Calculated properties

| formula | case | functional | minimum chromium–water Wiberg bond index | Cr–H₂O Wiberg bond order (highest value) |
|---|---|---|---|---|
| [Cr(H2O)6]²⁺ dissolved in water | quintet complex with an octahedral structure | ωB97M-V/SMD//B3LYP-D4 with no outer waters | 0.11 | 0.25 |